| crystal | space group | case | theory | remark | result | experiment |
|---|---|---|---|---|---|---|
| MnP-type WP | Pnma, no. 62 | - | PET-MAD-S 1.6 (machine-learned potential) | - | formation enthalpy -0.39 eV/atom | - |
| Cd1 Te2 Zn1 | R3m, no. 160 | ε_biax = -2.25% in the (0001) plane | DFT-PBEsol | - | lowest optical-branch frequency at the BZ center (negative for an imaginary mode) 30.63 cm-1 | - |
| C1 N1 Ta4 | P-3, no. 147 | - | DFT-PBEsol | - | mass per unit volume 15.55 g/cm3; average nearest-neighbor distance ⟨dNN⟩ 2.155 Å; lattice parameter along the a axis 5.316 Å; unit cell dimension c 9.812 Å | - |
| O6 Sn5 Zn1 | Pmm2, no. 25 | - | r2SCAN+D3(BJ) | - | V/N 17.1 Å³ per atom | - |
| Bi3 Cr1 O13 Pb4 | R3m, no. 160 | - | PBE+U | - | lattice parameter along the a axis 7.835 Å; unit cell dimension c 18.63 Å | - |
| Ga4TeSeS2 | P3m1 | - | PBE+D3(BJ) | - | modulus of rigidity (Hill average) 20.25 GPa; VRH-averaged elastic modulus E 50.01 GPa; elastic tensor component C11 92.38 GPa; elastic tensor component C12 26.25 GPa; elastic tensor component C13 11.08 GPa; elastic tensor component C33 36.23 GPa | - |
| Fe1 Mo1 Ni2 | P4/mmm, no. 123 | - | PET-OMat-S (machine-learned potential) | - | lowest optical-branch frequency at the BZ center (negative for an imaginary mode) 142.7 cm-1 | - |
| Ga1 In1 O3 | R3c, no. 161 | ε_biax = +1.5% in the (0001) plane | DFT-PBEsol | - | hole conductivity effective mass (directional harmonic mean) 1.625 m_0; ΔE vs. the undeformed cell 5.615 meV/atom; avg. in-plane stress (+ = tension) 5.613 GPa | - |
| NaScFe2O4 | P4/mmm | - | PET-OMat-S (machine-learned potential) | - | elastic tensor component C44 0.95 GPa | - |
| CrFeB8 | C2/m | - | PET-OMat-S (machine-learned potential) | - | bulk modulus B0 268 GPa | - |
| O9 Pb3 Sn1 Ti2 | Cmmm, no. 65 | - | DFT-r2SCAN | - | formation enthalpy -2.20 eV/atom | - |
| B1 Cd3 N3 | P4/mmm, no. 123 | uniaxially strained by -1% along [100] | SevenNet-l3i5 (machine-learned potential) | - | ΔE vs. the undeformed cell 0.488 meV/atom; uniaxial stress (tension positive) -1.102 GPa | - |
| F2 I1 K1 | R-3m, no. 166 | - | PBE+D3(BJ) | - | hole conductivity effective mass (directional harmonic mean) 2.325 m_0 | - |
| wurtzite AlP | P63mc, no. 186 | uniaxially strained by +1% along [1-100] | PBE+D4 | - | mean electronic dielectric constant ε∞ 8.210 | unstrained AlP (zinc-blende, F-43m): electronic permittivity = 7.5 |
| cubic KBH4 | F-43m, no. 216 | - | WC | - | conduction-band effective mass 0.65 m_0 | - |
| Au2 La3 Na1 O6 | C2/m, no. 12 | - | MACE-MPA-0 (machine-learned potential) | without LO-TO splitting | highest Γ-point phonon frequency 552 cm-1 | - |
| Re1 S1 Te1 | P63mc, no. 186 | - | DFT (LDA) | - | mean density of states in a window of roughly ±0.2 eV centred on EF 0.768 states/eV per atom | - |
| Ti4Nb2CN5 | P-3m1 | - | MACE-MPA-0 (machine-learned potential) | - | formation enthalpy -1.39 eV/atom | - |
| Mo1 N1 Ti1 | I41md, no. 109 | ε_biax = -1.6% in the (001) plane | DFT-PBE | - | V/N 12.1 Å³ per atom | - |
| Mg1 O4 Zn3 | P3m1, no. 156 | ε_biax = +0.5% in the (11-20) plane | DFT-PBEsol | - | lattice parameter along the a axis 3.259 Å; unit cell dimension c 10.42 Å; mass per unit volume 4.956 g/cm3; average nearest-neighbor distance ⟨dNN⟩ 1.976 Å; shortest Mg–neighbor distance in the first coordination shell 1.964 Å; longest Mg bond length in the first coordination shell 1.988 Å | - |
| cubic SrTiO3 | - | +1.5% axial strain along [111] at fixed cross-section | DFT-HSE06 | - | theoretical energy band gap 3.36 eV | unstrained SrTiO3 (cubic perovskite, Pm-3m): band gap = 3.25 eV |
| Br3 Rb1 Sn1 | Pm-3m, no. 221 | - | DFT-PBEsol | - | V/N 38.1 Å³ per atom | - |
| cubic ZrO2 | Fm-3m | - | PET-OMat-S (machine-learned potential) | - | lowest optical-branch frequency at the BZ center (negative for an imaginary mode) 224.2 cm-1 | - |
| Ge2 Si1 | I-4m2, no. 119 | +2% (110) biaxial strain, out-of-plane dimension fixed | Tersoff (force field) | - | lowest optical-branch frequency at the BZ center (negative for an imaginary mode) 134.6 cm-1 | - |
| Si4 Ti1 Zr1 | Amm2, no. 38 | ε_biax = -1.2% in the (100) plane | DFT (LDA) | - | longest Si bond length in the first coordination shell 3.052 Å; strain perpendicular to the (100) plane 0.684 % | - |
| B4 Co3 Fe1 Y2 | C222, no. 21 | uniaxially strained by +1.2% along [001] | PET-OMAD-S (machine-learned potential) | - | V/N 11.6 Å³ per atom | - |
| C5 Ge1 Sn6 | P3m1, no. 156 | under an applied pressure of 2 GPa | DFT (LDA) | - | change in cell volume -1.650 % | - |
| Ti1 W4 | Fmmm, no. 69 | +1.6% (001) biaxial strain, out-of-plane dimension fixed | PET-OMat-S (machine-learned potential) | - | ΔE vs. the undeformed cell 14.18 meV/atom; avg. in-plane stress (+ = tension) 8.445 GPa | - |
| Hf2 O8 Ti1 Zr1 | I-4, no. 82 | ε_biax = +1.2% in the (100) plane | DFT-PBEsol | - | hole conductivity effective mass (directional harmonic mean) 1.815 m_0; ΔE vs. the undeformed cell 2.230 meV/atom; avg. in-plane stress (+ = tension) 2.858 GPa | - |
| Br1 Sb1 Sn1 | P3m1, no. 156 | - | r2SCAN+D3(BJ) | doubtful | mean density of states in a window of roughly ±0.2 eV centred on EF 0.172 states/eV per atom | - |
| B2 Ru3 Zr1 | P6/mmm, no. 191 | - | SevenNet-l3i5 (machine-learned potential) | - | elastic tensor component C44 100.2 GPa; Poisson's ratio (Voigt–Reuss–Hill average) 0.351; aggregate compressional wave velocity VP 6.397 km/s; transverse sound velocity vt of the polycrystalline aggregate 3.061 km/s; Debye temperature ΘD from the average sound velocity 438.0 K | - |
| diamond (C) | - | ε_biax = -1.5% in the (001) plane | GFN1-xTB (tight binding) | - | conduction-band effective mass 0.36 m_0 | unstrained C (diamond, Fd-3m): electron mass = 0.386 m_e (single crystal, conductivity, time-resolved cyclotron resonance) |